compound & space group & system & method & remark & result & lab value \\
\hline
tetratantalum hafnium pentacarbide & #166 & titanium atom occupying a hafnium lattice site (TiHf), 1 out of 4 & DFT (PBEsol) & - & energy of substitution 0.22 eV & - \\
Sn4Se2TeS & #12 & - & DFT (PBEsol) & - & atomic volume 26.7 Å³ per atom & - \\
GaAlAsSb(010) & #8 & 8.4-Å-thick slab & DFT (PBE) & - & ⟨dNN⟩ 2.519 Å; film thickness (nucleus to nucleus) 7.210 Å; shortest interatomic distance 2.436 Å & - \\
SnSi2O6 & #5 & bismuth atom occupying a tin lattice site (BiSn), 1 out of 4 & DFT (PBEsol) & - & net spin magnetic moment per cell 0.999 μB; maximum site-projected spin moment 0.165 μB & - \\
silver & - & substitutional palladium atom (PdAg), doped with 12.5% palladium & optB88-vdW & doubtful & mean density of states in a window of roughly ±0.4 eV centred on EF 0.267 states/eV per atom & - \\
GaAlN2 & #156 & - & DFT (PBEsol) & - & atomic volume 10.9 Å³ per atom & - \\
CoAuIn4 & #166 & - & DFT (r2SCAN) & doubtful: it includes the strain energy of another functional's geometry & E_form -0.11 eV/atom & - \\
InGa2AlSb4(11-20) & #156 & 11.0-Å-thick slab & HSE06+D3(BJ) & - & E_vac − E_VBM 5.11 eV & - \\
V2CP MAX phase & - & chromium atom occupying a vanadium lattice site (Cr_{V}), doped with 25% chromium & revTPSS & - & mean density of states in a window of roughly ±0.4 eV centred on EF 0.641 states/eV per atom & - \\
TaNbCN & #160 & - & DFT (PBEsol) & - & mean density of states in a window of roughly ±0.4 eV centred on EF 0.310 states/eV per atom & - \\
Ga3PAsSb(11-20) & #156 & 8.0-Å-thick slab & DFT-LDA & - & CBM depth below vacuum 4.30 eV & - \\
Hf3ZrN4 & Pmmm & neutral Hf vacancy (site 1 of 2), 32-atom cell & DFT (r2SCAN) & - & mean density of states in a window of roughly ±0.4 eV centred on EF 0.275 states/eV per atom & - \\
AlBN2 & P3m1 & (11-20) surface, 5.7 Å film & r²SCAN+rVV10 & - & CBM depth below vacuum 2.55 eV & - \\
BaCa3Ti4O12 & #229 & - & DFT (PBE) & - & theoretical density 4.416 g/cc; ⟨dNN⟩ 2.119 Å; lattice parameter along the a axis 7.841 Å; avg. distance from Ba to its 12 NNs 2.809 Å; avg. distance from Ca to its 12 NNs 2.760 Å & - \\
InAlN2 & P3m1 & (11-20) surface, 9.9 Å film & HSE06@PBE & - & calculated band-gap energy 2.07 eV & Al0.5In0.5N (alloy, wurtzite, P63mc): optical gap = 2.56 eV (film, sputtered on sapphire, degenerate n-type 10^20-10^21 cm-3, Burstein-Moss shifted) \\
AgGaSeTe(11-20) & #156 & 3.8-Å-thick slab & PBE+D3(BJ) & - & calculated lowest direct bandgap 1.764 eV & - \\